DFT results

HSE06 hybrid DFT gives the silver interstitial (Ag_i) in bixbyite dysprosium sesquioxide (with the pure elements as reservoirs) (remark: a lower state may be missing; the guest's 4f shell is frozen; not checked against measurements) a formation energy (EF = Eg/2) of 3.59 eV, a lowest-formation-energy charge state at midgap of 1 e, a defect formation energy at the valence band maximum (q = +3) of -0.26 eV, a defect formation energy at the valence band maximum (q = +2) of 0.07 eV and a defect formation energy at the valence band maximum (q = +1) of 0.86 eV.
rev-vdW-DF2 with HSE06 band edges gives calcium incorporated on the silicon sublattice (Ca_Si) in silicon carbodiimide nitride (space group Aea2) (with the pure elements as reservoirs) (remark: not converged with the cell's size; not checked against measurements) a formation energy (EF = Eg/2) of 1.50 eV and a lowest-formation-energy charge state at midgap of -2 e.
rev-vdW-DF2 with HSE06 band edges gives interstitial Li in ZnTe (space group F-43m) (with the pure elements as reservoirs) (remark: a lower state may be missing; not checked against measurements) a formation energy (EF = Eg/2) of -0.43 eV and a lowest-formation-energy charge state at midgap of 1 e.
r²SCAN with HSE06 band edges gives Cr on Zn's site in Zn4SeS3 (space group P-43m) (an ordered alloy, with the pure elements as reservoirs) (remark: not checked against measurements) a formation energy (EF = Eg/2) of 1.05 eV and a lowest-formation-energy charge state at midgap of 0.00 e.